1. Ti6ZrHfN8 (Fmmm, No. 69): mBEEF (remark: doubtful: it includes the strain energy of another functional's geometry) alloy formation enthalpy from the Pmmm parent compounds HfTi3N4 and ZrTi3N4 -0.210 meV per atom